Computed values

wurtzite CdSe (P6₃mc) containing 1.1×10²¹ cm⁻³ of Cl on the Se site (6.25% substitution), regular array of uncharged dopant atoms, r2SCAN+rVV10-optimized cell of the undoped host, spin-orbit effects omitted by HSE06 on r2SCAN geometries (remark: not checked against measurements) -> free-electron count per dopant 1, computed band gap Eg of the undoped host 1.565 eV
CdSe:In (wurtzite, P6₃mc) with In replacing 2.78% of the Cd atoms (4.9×10²⁰ cm⁻³), regular array of uncharged dopant atoms, r2SCAN+rVV10-optimized cell of the undoped host, spin-orbit effects omitted by DFT (r2SCAN) (remark: not checked against measurements) -> free-electron count per dopant 1